Calculated properties

HSE06 predicts that Ga7P6Sb in R3m has a calculated band gap of 0.60 eV. r2SCAN predicts that calcium zirconium selenide (Ca$_6$ZrSe$_8$) in Fm$\bar{3}$m (-2.4% biaxial strain in the (111) plane) has a calculated smallest direct gap of 1.872 eV. HSE06 predicts that LaPdMnGe2 in I-4m2 (+2% biaxial strain in the (110) plane) has a volume of 20.3 Å³/atom. HSE06+D3(BJ) predicts that tin hafnium vanadium sulfide (SnHfV$_2$S$_8$) in P2/m (on the lattice of SnHfNb2S8) (remark: doubtful: the cell isn't fully relaxed) has a net moment of 0.17 μB/atom. TASK gives SrAg2S2 in P-3m1 a mean electron mass of 0.25 m_e. PBEsol predicts that lithium selenide (LiSe$_8$) in C2 (remark: without LO-TO splitting) has a top optical phonon of 310 cm-1. DD-RSH-CAM gives Y2CN2O2 in P-3m1 a calculated smallest direct gap of 6.190 eV. HSE06 predicts that the Ta-Nb-Ru compound Ta$_2$NbRu in P4/mmm (-2.25% biaxial strain in the (100) plane, other dimensions held) has a calculated band gap of 0.00 eV.